Relaxed structures from a DFT study of Zn at the Σ3 (112)[1-10] symmetric tilt grain boundary in fcc Rh

They can include metastable forms and reference structures, such as a clean host or a free molecule. Learned potentials proposed many of the starting structures, and made any amorphous part.

A bicrystal and its third vector (Rh127Zn), relaxed in r2SCAN:
128
Lattice="5.3749 6.5829 0.0006 -5.3749 6.5829 0.0006 0.0001 0.0023 25.2249" pbc="T T T"
Rh 0.67 1.582 0.535
Rh -2.016 8.163 0.534
Rh 0.672 8.165 0.535
Rh 3.358 8.166 0.535
Rh -3.36 6.034 1.346
Rh -0.672 6.034 1.346
Rh 2.015 6.035 1.347
Rh 4.702 6.035 1.347
Rh -2.016 3.813 1.976
Rh 0.672 3.812 1.973
Rh -2.016 10.395 1.972
Rh 0.67 10.395 1.973
Rh -0.672 1.643 2.816
Rh -3.36 8.224 2.816
Rh -0.673 8.224 2.816
Rh 2.014 8.226 2.816
Rh -4.706 6.023 3.643
Rh -2.016 6.02 3.642
Rh 0.673 6.023 3.643
Rh 3.358 6.019 3.644
Rh -0.669 3.833 4.342
Rh 2.016 3.831 4.333
Rh -0.674 10.413 4.333
Rh 2.011 10.416 4.342
Rh 0.671 1.643 5.147
Rh 0.671 8.226 5.147
Rh 3.358 8.228 5.148
Rh -2.016 8.23 5.152
Rh -3.362 6.037 5.951
Rh -0.671 6.037 5.951
Rh 2.016 6.034 5.957
Rh 4.701 6.034 5.956
Rh -2.016 3.839 6.667
Rh 0.67 3.833 6.656
Rh -2.016 10.417 6.673
Rh 0.672 10.416 6.656
Rh -0.672 1.638 7.468
Rh -3.358 8.224 7.466
Rh -0.675 8.224 7.466
Rh 2.014 8.221 7.468
Rh -4.705 6.034 8.289
Rh -2.016 6.027 8.277
Rh 0.672 6.034 8.29
Rh 3.358 6.022 8.294
Rh -0.673 3.846 8.967
Rh 2.006 3.838 8.986
Rh -0.664 10.421 8.986
Rh 2.015 10.429 8.968
Rh 0.679 1.648 9.802
Rh -2.016 8.217 9.784
Rh 0.663 8.231 9.802
Rh 3.358 8.225 9.802
Rh 2.015 6.064 10.638
Rh 4.702 6.064 10.638
Rh -3.357 6.066 10.651
Rh -0.676 6.066 10.651
Rh -2.016 3.839 11.27
Rh 0.645 3.829 11.27
Zn -2.016 10.411 11.259
Rh 0.697 10.412 11.27
Rh -0.677 1.707 12.085
Rh -3.371 8.311 12.07
Rh -0.662 8.311 12.069
Rh 2.019 8.29 12.086
Rh -3.368 5.007 13.144
Rh -0.665 5.007 13.144
Rh 2.022 5.005 13.131
Rh -0.68 11.588 13.131
Rh -2.016 7.14 13.937
Rh -4.695 7.134 13.959
Rh 0.663 7.134 13.958
Rh 3.359 7.118 13.953
Rh -0.673 2.775 14.578
Rh 2.013 2.764 14.587
Rh -0.671 9.347 14.587
Rh 2.016 9.358 14.579
Rh -2.016 4.945 15.419
Rh 0.671 4.939 15.424
Rh 3.359 4.934 15.408
Rh 0.672 11.522 15.424
Rh 2.012 7.142 16.246
Rh 4.705 7.142 16.246
Rh -3.358 7.144 16.255
Rh -0.675 7.144 16.255
Rh -2.016 2.749 16.939
Rh 0.671 2.749 16.943
Rh -2.016 9.334 16.945
Rh 0.671 9.332 16.943
Rh -3.362 4.937 17.75
Rh -0.671 4.937 17.75
Rh 2.016 4.936 17.754
Rh -0.674 11.519 17.754
Rh -4.705 7.13 18.562
Rh -2.016 7.129 18.565
Rh 0.673 7.13 18.561
Rh 3.359 7.13 18.557
Rh -0.673 2.751 19.271
Rh 2.015 2.751 19.273
Rh -0.672 9.334 19.273
Rh 2.016 9.334 19.271
Rh -2.016 4.943 20.073
Rh 0.671 4.943 20.076
Rh 3.359 4.945 20.075
Rh 0.672 11.526 20.076
Rh -3.359 7.13 20.891
Rh -0.673 7.13 20.891
Rh 2.013 7.13 20.889
Rh 4.704 7.13 20.889
Rh -2.016 2.737 21.581
Rh 0.671 2.737 21.581
Rh -2.016 9.321 21.581
Rh 0.672 9.32 21.581
Rh -3.361 4.939 22.409
Rh -0.672 4.939 22.409
Rh 2.015 4.94 22.41
Rh -0.673 11.523 22.41
Rh -4.704 7.11 23.253
Rh -2.016 7.108 23.255
Rh 0.671 7.11 23.253
Rh 3.359 7.109 23.253
Rh -0.673 2.748 23.879
Rh 2.015 2.748 23.879
Rh -0.673 9.331 23.878
Rh 2.015 9.331 23.879
Rh -2.016 4.88 24.69
Rh 0.671 4.879 24.691
Rh 3.359 4.878 24.691
Rh 0.671 11.461 24.691

A bicrystal and its third vector (Rh63Zn), relaxed in r2SCAN:
64
Lattice="5.3749 0 0 2.6874 6.5829 0.0046 -0.0002 0.0178 25.2082" pbc="T T T"
Rh 0.673 1.582 0.537
Rh 3.36 1.583 0.537
Rh 4.703 6.036 1.347
Rh 7.392 6.036 1.347
Rh 3.36 3.815 1.976
Rh 6.047 3.814 1.974
Rh 2.016 1.643 2.817
Rh 4.705 1.643 2.817
Rh 3.36 6.024 3.643
Rh 6.047 6.019 3.639
Rh 2.02 3.833 4.34
Rh 4.7 3.833 4.34
Rh 3.36 1.644 5.145
Rh 0.673 1.648 5.153
Rh 4.706 6.037 5.953
Rh 7.389 6.037 5.953
Rh 3.36 3.843 6.657
Rh 6.047 3.838 6.667
Rh 2.017 1.643 7.465
Rh 4.703 1.643 7.464
Rh 3.36 6.026 8.289
Rh 6.047 6.025 8.293
Rh 2.016 3.842 8.983
Rh 4.704 3.842 8.983
Rh 0.673 1.638 9.785
Rh 3.36 1.66 9.804
Rh 4.705 6.073 10.636
Rh 7.39 6.073 10.636
Rh 3.36 3.831 11.27
Zn 6.048 3.835 11.264
Rh 2.025 1.73 12.065
Rh 4.695 1.73 12.065
Rh 4.705 5.051 13.122
Rh 7.391 5.051 13.122
Rh 0.673 0.595 13.94
Rh 3.36 0.573 13.949
Rh 2.013 2.806 14.567
Rh 4.707 2.806 14.567
Rh 3.36 4.978 15.403
Rh 6.048 4.966 15.396
Rh 2.02 0.593 16.239
Rh 4.7 0.593 16.239
Rh 3.36 2.785 16.923
Rh 6.048 2.782 16.93
Rh 4.703 4.971 17.736
Rh 7.392 4.971 17.736
Rh 0.673 0.581 18.547
Rh 3.36 0.582 18.55
Rh 2.016 2.784 19.255
Rh 4.704 2.784 19.255
Rh 3.36 4.978 20.058
Rh 6.048 4.976 20.06
Rh 2.017 0.579 20.876
Rh 4.703 0.579 20.876
Rh 3.36 2.77 21.566
Rh 6.048 2.772 21.566
Rh 4.703 4.972 22.395
Rh 7.392 4.972 22.395
Rh 0.673 0.559 23.238
Rh 3.36 0.559 23.234
Rh 2.015 2.78 23.863
Rh 4.704 2.78 23.863
Rh 3.36 4.909 24.674
Rh 6.047 4.911 24.674

A bicrystal and its third vector (Rh31Zn), relaxed in r2SCAN:
32
Lattice="2.6874 0 -0.0001 0 6.5829 -0.0054 -0.0005 -0.0208 25.1706" pbc="T T T"
Rh 0.671 1.577 0.539
Rh 2.014 6.031 1.352
Rh 0.67 3.81 1.979
Rh 2.014 1.638 2.818
Rh 0.67 6.014 3.644
Rh 2.014 3.825 4.346
Rh 0.67 1.637 5.149
Rh 2.014 6.033 5.957
Rh 0.67 3.84 6.658
Rh 2.014 1.643 7.464
Rh 0.67 6.016 8.305
Rh 2.014 3.833 8.972
Rh 0.67 1.63 9.789
Rh 2.014 6.083 10.657
Zn 0.67 3.855 11.216
Rh 2.014 1.79 12.06
Rh 2.013 4.967 13.09
Rh 0.67 0.511 13.876
Rh 2.013 2.718 14.571
Rh 0.669 4.895 15.365
Rh 2.013 0.514 16.185
Rh 0.669 2.705 16.903
Rh 2.013 4.897 17.697
Rh 0.669 0.508 18.504
Rh 2.013 2.708 19.227
Rh 0.669 4.902 20.02
Rh 2.013 0.505 20.835
Rh 0.67 2.697 21.535
Rh 2.013 4.899 22.358
Rh 0.67 0.486 23.196
Rh 2.013 2.706 23.832
Rh 0.669 4.837 24.637
